{"formula": "ScCrV2O6", "sg": "P1", "xc": "r2SCAN+U", "largest atom-resolved magnetic moment [Bohr magnetons]": 2.41, "magnetization [T]": 0.00, "energy gain of the FM state over the most stable alternative spin configuration [meV per magnetic atom]": -15}
{"formula": "Li3EuBe2Ge2", "sg": "R-3m", "xc": "r2SCAN+rVV10", "largest atom-resolved magnetic moment [Bohr magnetons]": 6.77, "magnetization [T]": 0.64, "abs(P(EF)) [%]": 39, "energy gain of the FM state over the most stable alternative spin configuration [meV per magnetic atom]": 14.7}
{"formula": "magnesium hydroxide (Mg(OH)2)", "sg": "Fdd2", "xc": "r2SCAN+rVV10", "net magnetization [μB per atom]": 0.0}
{"formula": "vanadium(III) oxyfluoride (VOF)", "sg": "Ama2", "xc": "r2SCAN+rVV10", "cell volume per atom [Å³ per atom]": 11}
{"formula": "vacancy-ordered double perovskite rubidium hexabromostannate", "sg": "Fm-3m", "xc": "DFT-HSE06", "theoretical energy band gap [eV]": 2.0}
{"formula": "copper nickel tin sulfide (Cu2NiSnS4)", "sg": "C2", "xc": "DFT-r2SCAN", "net magnetization [μB per atom]": 0.0}
{"formula": "NaLi(HSO4)2", "sg": "P1", "xc": "r2SCAN+rVV10", "cell volume per atom [Å³ per atom]": 11}
{"formula": "lithium chromium titanate (LiCrTiO4)", "sg": "P-4m2", "xc": "r2SCAN+U", "net magnetization [μB per atom]": 0.0}
{"formula": "CaPtH6", "sg": "F-43m", "xc": "DFT-r2SCAN", "net magnetization [μB per atom]": 0.0}
{"formula": "Rb2MnF5", "sg": "P4/mmm", "xc": "DFT-r2SCAN", "ρ_calc [g/cm3]": 3.53, "E_hull (compound itself excluded from the hull) [meV/atom]": -13, "E_coh [eV/atom]": 4.16}
{"formula": "LuCuS2", "sg": "Pnma", "xc": "DFT-r2SCAN", "modulus of rigidity [GPa]": 38, "E-modulus [GPa]": 98}
{"formula": "CuGaGeTe4", "sg": "I-4", "xc": "r2SCAN+rVV10", "ΔHf [eV/atom]": -0.2}
{"formula": "europium(II) sulfate (EuSO4)", "sg": "P4/n", "xc": "r2SCAN+U, with Eu²⁺ and U = 5 eV", "bottom of the unoccupied 4f states (r2SCAN+U) [eV]": 13.0, "r2SCAN+U energy of the highest occupied 4f state [eV]": 1.9}
{"formula": "Ta2Co5B2P", "sg": "P4/mbm", "xc": "DFT-r2SCAN", "ΔHf [eV/atom]": -0.4}
{"formula": "B1 sodium bromide", "xc": "r2SCAN0", "net magnetization [μB per atom]": 0.0}
{"formula": "CsAlTe2", "sg": "I4/mcm", "xc": "DFT-HSE06", "theoretical minimum direct band gap [eV]": 3.00, "ρ_calc [g/cm3]": 4.52}